First-principles data

At the r2SCAN meta-GGA level, the 12 non-hydroxyl O atoms (those within 4 Å of the defect) at interstitial H (charge +1; as a hydroxyl; nearest metals In at 2.6 Å, In at 2.6 Å, In at 2.9 Å, In at 3.4 Å and In at 3.5 Å) in amorphous In-Zn-O with In:Zn = 2:1 (remark: not checked against measurements; a learned potential made the glass; without the cell's charged background, about 0.2 eV higher per unit of positive charge) shows an initial-state contribution to the mean oxygen 1s binding-energy shift from the same atoms in the absence of the defect of 0.10 eV.

At the G0W0@ωB97X-D3(BJ)//ωB97X-D3(BJ) level, gaseous PdCl2(tmeda) (name: dichloro(tetramethylethylenediamine)palladium) (remark: not checked against measurements) shows an E_B of occupied level 1 (numbered from the HOMO, degenerate levels grouped) of 8.6 eV, an E_B of occupied level 2 (numbered from the HOMO, degenerate levels grouped) of 8.8 eV, an E_B of occupied level 3 (numbered from the HOMO, degenerate levels grouped) of 8.9 eV, an E_B of occupied level 4 (numbered from the HOMO, degenerate levels grouped) of 8.9 eV, an E_B of occupied level 5 (numbered from the HOMO, degenerate levels grouped) of 10.3 eV and an E_B of occupied level 6 (numbered from the HOMO, degenerate levels grouped) of 10.5 eV.

At the HISS level, H interstitial in amorphous Sn-Zn-O (Sn:Zn = 2:1) (E_F − E_CBM = 0, Δμ = 0 with respect to ½H2) (remark: a learned potential made the glass; not checked against measurements) shows a std. dev. of formation energy over sites, q = +1 of 0.17 eV and a std. dev. of ΔE_f among defect sites (charge state -1, only hydride sites kept at -1) of 0.37 eV.

According to DD-RSH-CAM, interstitial C in InAl3As4 [P-43m] (an ordered alloy) (remark: a charge may not be stable; a lower state may be missing; this method missed its lab check) has a trap level E_t − E_v (−1/−2) of 2.08 eV and a trap depth E_c − E_t (−1/−2) of 0.18 eV.

At the r2SCAN+rVV10 level, a surface Si atom (bonded to 3 C, and to O of the adsorbate; 0.1 Å below the adsorbate-free surface's top heavy atom) beside intact adsorbed EtOH on bare 4H-SiC(11-20) (adsorbed at an areal density of 0.93/nm²) (remark: at best metastable, as a reacted form is lower) shows a Si-C bond length (min) of 1.79 Å, a max. Si-C bond distance of 1.88 Å and a Si–O bond length to the adsorbate of 1.82 Å.

According to B3LYP-D4/C-PCM, aqueous Ti-O scission with HCl as the etching species (Ti(OH)2F-OTi(OH)3 cluster for TiO2) (extra explicit H2O: 3, etchant: 1 mol/L, preassociated, pathway: metal binds incoming ligand first) (remark: this method missed its lab check; a lower path may exist; the metal has fewer neighbors than in many solids, so may react far more easily than its film; the metal may hold too few waters; ωB97M-V's barriers on metals are below measured ones; forms with a further bridge, which can be much lower, were left out) has a Gibbs energy change at 25 °C on going from the structure at the foot of the ωB97M-V barrier to the one at its top of 47.7 kJ mol⁻¹.

At the DFT (PBEsol) level, the band of the bend of CH bonded to two C and Ru (mixed with the skeletal bend at CH bonded to two C and Ru; the 6th highest in wavenumber of 6 such; 5 modes per cell) at the reacting site after the step RuCp2 → Ru(C5H5)* + C5H5* on Ir(111), with a quarter layer of O in fcc hollows (2×2) (1.0 nm² cell) (remark: such values missed their lab check in r2SCAN+rVV10; the product may have lower forms) shows a harmonic vibrational frequency (intensity-weighted average) of 786 cm⁻¹.

At the DFT-LDA level, perovskite SrHfO3 with 2 Bi substituting for Sr and 1 Sr vacancy per 8 formula units (configuration: lowest-energy found, stress: none, space group: Pm, axes: pseudocubic (a ≤ b ≤ c)) (remark: not checked against measurements) shows a lattice parameter along the a axis of 4.023 Å, a b-axis length of 4.026 Å, a c of 4.046 Å, a V/f.u. of 65.52 Å³, a mean octahedron–anion–octahedron bond angle of 154.3 ° and a greatest deviation of any interaxial angle from 90° of 0.3 °.

At the r2SCAN+rVV10 level, monoclinic (P21/c) ZrO2 with Y on 12.5% of the cation sites, Ge on 6.25% of the cation sites and compensating vacancies on 3.12% of the O sites (stress-free, one quasi-random Zr26Y4Ge2O62 cell) (remark: not checked against measurements; the polar phase is strongly distorted) shows a ΔE vs. Pca2_1 of 3.9 meV per formula unit.

According to LAK on r2SCAN geometries, an O atom (bonded to 1 In, 1 Ga and 1 Zn; to 2 In, 1 Ga and 1 Zn without the defect; 3.19 Å from the defect) at an O vacancy (charge +2; the missing O was bonded to 2 In and 1 Zn; nearest metals In at 2.2 Å, In at 2.3 Å, Zn at 2.5 Å, Zn at 2.9 Å and Ga at 3.5 Å) in non-crystalline In–Ga–Zn oxide with [In]:[Ga]:[Zn] = 2:1:2 (remark: such values missed their lab check; a learned potential made the glass) has a ¹⁷O quadrupole coupling constant (C_Q) of 4.16 MHz.

According to r2SCAN+rVV10 on rev-vdW-DF2 geometries, an ordered monolayer of the phosphonic acid C11H26NO3P (R-PO(OH)2 → RPO3H* + ½ H2, R = 11-aminoundecyl) on bare Co(0001) (3.81 molecules per nm², 1 per cell) (remark: this kind of calculation missed its lab check; such changes were mostly too negative) has a work-function modification Δϕ due to the coating of -2.55 eV.

At the r2SCAN meta-GGA level, a S–vacancy defect pair (S(O)–V(O)) in monoclinic HfO2 [P21/c] (3-fold Hf-coordinated O site (mean distance 2.08 Å) and 3-fold Hf-coordinated O site (mean distance 2.08 Å), total magnetic moment 1 μB for q = +3 and 0 μB for q = +2, metastable configuration for q = +3) (remark: it has rearranged away from the named sites; one charge is never the lowest (negative U)) shows a total mass-weighted distortion ΔQ (+3/+2) of 3.05 amu^½ Å and a largest atom displacement on changing charge state, +3/+2 of 0.18 Å.

At the r2SCAN meta-GGA level, a near-interface As vacancy at Al2O3 on cation-terminated In0.5Ga0.5As(001) (interface 1, upper (001) surface of In0.5Ga0.5As, cation-terminated, adjoining Al2O3: site 7.9 Å within In0.5Ga0.5As, bonded to 2 Ga + 2 In) (remark: one site in one model; shallow levels aren't counted) shows a thermodynamically stable charge state for all Fermi levels in the In0.5Ga0.5As gap of 1 e.

At the binary-encounter-Bethe (BEB) theory on G0W0 levels//ωB97X-D3(BJ) level, gaseous B(allyl)Me2 (name: (allyl)dimethylborane) (remark: not checked against measurements) shows a Maxwellian-averaged ionization rate coefficient at an electron temperature of 2 eV of 3.5e-16 m³/s, a Maxwellian-averaged ionization rate coefficient at an electron temperature of 3 eV of 3.1e-15 m³/s, a Maxwellian-averaged ionization rate coefficient at an electron temperature of 5 eV of 2.1e-14 m³/s and a Maxwellian-averaged ionization rate coefficient at an electron temperature of 10 eV of 1.1e-13 m³/s.

According to DD-RSH-CAM, Er on Ga's site in GaAlSb2 [P-4m2] (an ordered alloy) has a sole stable charge state of 0.00 e.

According to r2SCAN meta-GGA, a near-interfacial C_i defect in the Al2O3-on-4H-SiC(0001) structure (a-Al2O3 on 4H-SiC(000-1), C face, interface 2, 0.5 Å into the Al2O3, neighbours 1 C, 3 Si at q = +2, 2 Al, 1 C, 1 Si at q = -4) (remark: one site in one model; includes a wider rearrangement of the stack; involves a charge that breaks a bond of the interface's own; the defect moves or rebonds away from this site; not converged with the cell's size; the same calculation in HSE06 missed its lab check) has a defect effective U parameter centered on charge state -3 of 0.40 eV.

According to PBEsol ΔSCF on HSE06 geometries, a Si atom (bonded to 3 O at 1.62 to 1.65 Å and 1 Si at 2.32 Å; 1.3 Å from the defect's centre; 5.2 Å into the amorphous SiO2 from the interface) at an O vacancy (charge 0; 6.2 Å into the amorphous SiO2 from the interface) in a stack of m-HfO2(001)/a-SiO2 heterostructure (remark: atoms' shifts narrowly missed their lab check; one small model of the interface; the frozen core made Si's shifts 12% too large in test molecules) has a Si 2p binding energy shift with respect to the same atom without the defect of -0.63 eV, a Si 2p chemical shift due to initial-state effects, relative to the same atom in the defect-free system of -0.26 eV and a Si 2p chemical shift due to final-state effects, relative to the same atom in the defect-free system of -0.37 eV.

At the HSE06 on r2SCAN geometries level, an O atom (bonded to 3 Ga; 3.53 Å from the defect) at interstitial H (charge -1; as H on metal; nearest metals Ga at 1.7 Å, Ga at 1.9 Å, Ga at 2.8 Å, Ga at 3.2 Å and Ga at 3.3 Å) in Ga2O3 in the amorphous phase (remark: such values missed their lab check; a learned potential made the glass; usually not the lowest form at this charge) shows a ¹⁷O quadrupole coupling constant (C_Q) of 6.45 MHz.

At the PBEsol on HSE06 geometries level, In on Al's site (charge 0; 2.1 Å into the amorphous Al2O3 from the interface; nearest its centre are In at 0.0 Å, O at 2.0 Å and O at 2.0 Å) in a stack of a-Al2O3-coated a-InGaZn4O7 (remark: atoms' shifts narrowly missed their lab check; one small model of the interface) shows an initial-state Al 2p BE with the defect minus that without it, for one atom 3.0 Å from the defect center of -0.07 eV, an initial-state Zn 2p BE with the defect minus that without it, for one atom 3.1 Å from the defect center of 0.04 eV, an initial-state Zn 2p BE with the defect minus that without it, for one atom 3.2 Å from the defect center of -0.09 eV, a defect-induced initial-state Al 2p binding-energy shift for one atom 3.2 Å from the defect center (lower-valued of 2 site types at that distance) of -0.13 eV, a defect-induced initial-state Al 2p binding-energy shift for one atom 3.2 Å from the defect center (higher-valued of 2 site types at that distance) of 0.06 eV and an initial-state O 1s BE with the defect minus that without it, for one atom 3.3 Å from the defect center of 0.10 eV.

At the PW6B95-D3(BJ)//ωB97X-D3(BJ) level, Ta(NH2)3F2 + NH3 → Ta(NH2)4F + HF (gas-phase protonolysis) (remark: the same calculation in ωB97M-V missed its lab check on transition metals' reaction enthalpies) shows an enthalpy of reaction at 298 K of 106.0 kJ mol⁻¹.

According to r2SCAN on r2SCAN+rVV10 geometries, an unsupported 6-cation-layer ZrO2 (001) slab cleaved from the antipolar Pbca phase (indices referred to a 10.1 × 5.3 × 5.1 Å cell, clean surfaces, 1 Sr substituting for Zr and 1 O vacancy per 53 Å² surface cell, dopants in the top cation layer) (remark: not checked against measurements) has a ΔE_sol (host + rock-salt SrO → doped host + monoclinic ZrO2) of -1.166 eV per Sr and an E_vac offset change vs. undoped film (dopant-side face − far face) of -0.60 eV.

At the BEEF-vdW on rev-vdW-DF2 geometries level, an ordered monolayer of the phosphonic acid C4H11O3P (R-PO(OH)2 → RPO3H* + H*, R = butyl, H* on a surface anion) on bare rutile SnO2(110) (4.66 molecules per nm², 2 per cell) (remark: not checked against measurements; sensitive to the slab's thickness; not every molecule is bonded to the surface; protons moved, so the layer isn't quite the equation's product) shows an energy of reaction per attached molecule starting from the unfunctionalised substrate and the gas (negative if downhill) of -2.26 eV.

According to DD-PBE0 on HSE06 geometries, Zr at the Mg position (Zr(Mg)) in B1 MgO (Q = 0, spin-1 state, approximately tetragonal D_4h symmetry) has a sum of Mg atomic spin populations of 0.17 electrons, a sum of O atomic spin populations of 0.51 electrons and a sum of Zr atomic spin populations of 1.32 electrons.

At the r2SCAN+rVV10 level, a gain peak (mostly the bend of NH bonded to two Si) in the infrared difference spectrum (after less before, reacting groups only, field normal to the surface, 20 cm-1 line width) of the step N-H* + Si(nPr)(OMe)3 → N-Si(nPr)(OMe)2* + MeOH on β-Si3N4(0001) with 6.0 NH2 and 6.0 NH per nm² (1.5 nm² cell) (remark: such values missed their lab check in r2SCAN+rVV10; the product may have lower forms) shows a vibrational frequency in the harmonic approximation of 1231 cm⁻¹.